Calculated properties

Task: estimate the HSE06 result for Pb_Zr (next to 6 C) in Zr8In2C3N3 (space group No. 164) (1 in 24).
Answer: density of states within about 0.4 eV of the Fermi energy 0.240 states/eV per atom

Task: estimate the PBEsol result for Ti6Ir7Al16 (space group No. 225).
Answer: density of states within about 0.4 eV of the Fermi energy 0.549 states/eV per atom

Q: What does r2SCAN+SOC give for Nb_Ta (site 2 of 2) in TaIr (space group No. 51) (16.7% Nb)?
A: The density of states within about 0.4 eV of the Fermi energy is 0.750 states/eV per atom.

Q: What does PBEsol give for Va_Ge^{0} (8-fold site) in HfGe2 (space group No. 63) (30-atom cell)?
A: The density of states within about 0.4 eV of the Fermi energy is 0.276 states/eV per atom.